one B atom on free-standing monolayer 1H-MoS$_{2}$ lacking two S atoms, one from each face and as near each other as possible / HSE06-D3(BJ) on r2SCAN+rVV10 geometries (remark: barely checked against measurements) / atomic binding energy at the strongest binding site (free-atom reference, exothermic positive) 5.93 eV / energy relative to an adatom on the pristine sheet, at its deepest site -2.97 eV